First-principles data

Within r²SCAN, the (001) surface of TiO2(B) (space group C2/m) (ending in O over O and Ti2O) is found to have a computed surface bandgap E_g of 2.93 eV.

Within r²SCAN, substitutional Sr on the Hf site (SrHf) in baddeleyite-type HfO₂ (remark: the host may rearrange around Sr_Hf(0)) is found to have a metastable trap level E_t − E_v (−1/0) of 0.38 eV.

As vacancy in Cs3AsS4 (space group Pnma) was studied in HSE, where its trap level E_t − E_v (−3/−1) equals 3.42 eV and its trap depth E_c − E_t (−3/−1) equals 0.06 eV.

Within r²SCAN+rVV10, Dy₂S₂IBr (space group Pmm2) (remark: 4f levels left out) is found to have an E above hull of 5 meV/atom, a theoretical density of 5.27 g/cc and a formation energy with SOC of -2.177 eV atom⁻¹.

Within r²SCAN+rVV10, a dilute V solute in Hf3Te2 (space group I4/mmm) (remark: it replaces Hf; with a chemical potential of -0.29 eV for the replaced atom) is found to have a solution enthalpy referenced to the pure solute element of 0.41 eV.

Within r²SCAN with HSE06 band edges, Ge on Zn's site in wurtzite-stannite Cu2ZnGeS4 (space group Pmn21) (remark: further charges may be stable) is found to have a ZPL (e⁻ capture at q = +1) of 1.25 eV, a d_FC (electron capture, initial charge state +1) of 0.29 eV, a mean energy of the phonons coupled to electron capture by a center of charge +1 of 34 meV, a lower-bound estimate of the Huang–Rhys parameter S for electron trapping in charge state +1 of 8.6, a classical energy barrier to non-radiative electron capture by the defect in charge state +1 of 0.78 eV and an emission peak energy for radiative electron capture in charge state +1 of 0.95 eV.

Within r²SCAN, the (111) surface of EuPt4In (space group F-43m) (ending in Eu over Pt) is found to have a work function of 3.11 eV.

Within HSE, a Si monovacancy (VSi) in Ge₅Si₁₁ (space group P1) (site 1a at 1.0 0.5 0.5) is found to have a trap level E_t − E_v (0/+1) of 0.17 eV and a trap depth E_c − E_t (0/+1) of 0.91 eV.

Zr₆CuO (11̄2) (space group P1̄) (outermost layer Zr, subsurface Zr₄CuO) was studied in r²SCAN, where its mean tensile surface stress (τ_11 + τ_22)/2 equals 1.9 N/m.

Co₂GeO₄ (112̄0) (space group R3̄m) (outermost layer a half layer of CoO₂, subsurface CoGeO₂) was studied in r²SCAN+U, where its local magnetic moment of the topmost Co atoms equals 2.37 Bohr magnetons.

The (010) face of dyscrasite (Ag₃Sb) (space group Pmm2) (outermost layer a half layer of AgSb, subsurface 2 Ag) was studied in r²SCAN, where its outward relaxation of surface Ag atoms relative to the slab center equals -0.32 Å and its outward relaxation of surface Sb atoms relative to the slab center equals -0.05 Å.

Within r²SCAN with HSE06 band edges, a native Li interstitial (Liᵢ) in LiBeP (space group P4/nmm) (in the growth that favours it most) is found to have a formation energy ΔE_f with the Fermi level at the center of the bandgap of 1.13 eV.

Within HSE, the P-O pair (P(Si)–Oᵢ) in beta-Si₃N₄ is found to have a spin magnetic moment in the +1 charge state of 0 Bohr magnetons, a spin magnetic moment in the 0 charge state of 1 Bohr magnetons and a spin magnetic moment in the -1 charge state of 0 Bohr magnetons.

Within HSE, SnF4 (space group Ccce) is found to have a computed monolayer band gap of 5.90 eV.

Within r²SCAN, L12 YPt₃ (100) (outermost layer YPt, subsurface 2 Pt) is found to have a work function of 3.90 eV.

Within r²SCAN, the (112) surface of Mg5SeS4 (space group I4/mmm) (ending in MgSe over MgS, from the bulk band edges) is found to have an electron affinity (EA) of 2.37 eV.

Within r²SCAN, the (0001) surface of Ba5Ga2Al3Sn (space group P-6m2) (ending in BaSn over Ba) is found to have a work function of 2.79 eV.

A Te monovacancy (VTe) in Cu₂Al₂TeSe₃ (space group C2) (in the growth that favours it most) was studied in r²SCAN with HSE06 band edges, where its formation energy ΔE_f with the Fermi level at the center of the bandgap equals 2.71 eV.

Within HSE, the (010) surface of CsBi2Br7 (space group P-1) (ending in Br over Br and Cs, from the bulk band edges) is found to have an electron affinity (EA) of 3.56 eV.

TmBe₁₃ (111) (space group Fm3̄c) (outermost layer 3 Be, subsurface Tm and, on the other side, outermost layer 3 Be, subsurface Be) was studied in r²SCAN, where its γ_avg equals 2.57 J m-2 and its tensile surface stress averaged over both faces and all in-plane directions equals 1.7 N/m.

Zn(N₃)₂ (001) (space group P2₁/c) (outermost layer N, subsurface N, N (out of 3 N), N, 2 N (out of 3 N), Zn and N) was studied in r²SCAN+rVV10, where its surface energy per unit area equals 0.25 J m-2.

TmCo₂B₂C (001) (space group I4/mmm) (outermost layer TmC, subsurface B) was studied in r²SCAN, where its work function equals 3.62 eV.

A H interstitial (Hᵢ) in AlVO₄ (space group P1̄) was studied in HSE, where its trap level E_t − E_v (0/+1) equals 2.83 eV and its trap depth E_c − E_t (0/+1) equals 1.88 eV.

P migration by the interstitial mechanism in ZrSiO4 (space group I41/amd) (zircon-type, charge -1) was studied in HSE, where its E_m along [0 0 1] equals 0.90 eV.

An isolated Cr solute atom in W₂C (space group Pbcn) was studied in r²SCAN (remark: it replaces W; with a chemical potential of 0.0 eV for the replaced atom), where its solution enthalpy referenced to the pure solute element equals 0.02 eV.

The (0001) surface of ScMgAu2Si2 (space group P-6m2) (ending in half a plane of Mg over Au) was studied in r²SCAN, where its mean tensile surface stress (τ_11 + τ_22)/2 equals -1.7 N/m.

Within HSE, the C-Mg pair (CN–MgAl) in AlN is found to have a pair binding energy for (C(N)-Mg(Al))× from C(N)• + Mg(Al)′ (isolated defects minus complex) of 0.99 eV, a pair binding energy for (C(N)-Mg(Al))′ from C(N)× + Mg(Al)′ (isolated defects minus complex) of 0.43 eV and a pair binding energy for (C(N)-Mg(Al))′′ from C(N)′ + Mg(Al)′ (isolated defects minus complex) of -0.96 eV.

Within r²SCAN+rVV10, C₁₄H₈N₂O₆U (101) (space group P1̄) (outermost layer a half layer of O₂H₂, subsurface 2 H) is found to have a depth of empty surface states below the conduction band minimum of 0.15 eV and a mean tensile surface stress (τ_11 + τ_22)/2 of 1.2 N/m.

Within r²SCAN+U, the (001) surface of TiVO4 (space group C2/m) (ending in O over VO) is found to have a local magnetic moment of the topmost V atoms of 0.68 Bohr magnetons.

Within r²SCAN with HSE06 band edges, a native O interstitial (Oᵢ) in Au₂O₃ (space group Fdd2) is found to have an unpaired-electron count n_unp at a net charge of +1 of 1 and an unpaired-electron count n_unp at a net charge of 0 of 0.00.

Substitutional Dy on the Zn site (DyZn) in α-ZnP₂O₆ was studied in HSE (remark: 4f levels left out), where its trap level E_t − E_v (−1/+1) equals 5.30 eV and its trap depth E_c − E_t (−1/+1) equals 1.78 eV.

The (100) surface of Tb4Bi3 (space group I-43d) (ending in half a plane of Bi over 2 Tb) was studied in r²SCAN+rVV10, where its outward relaxation of surface Bi atoms relative to the slab center equals -0.01 Å.